Computed values

Formula & Space group & System & Functional & Computed band gap [eV] \\
\hline
La2InSi & Fm-3m & on the lattice of La2InGa & WC & 0.00 \\